DFT results

DFT-HSE06 gives sodium lithium molybdenum fluoride (NaLi₂MoF₆) [R-3] (-3% uniaxial strain along [0001]) a V/N of 12.1 Å³ per atom.
DFT-r2SCAN gives LiNbO3-type zinc metatitanate [R3c] (+1.6% uniaxial strain along [1-100]) a V/N of 10.3 Å³ per atom.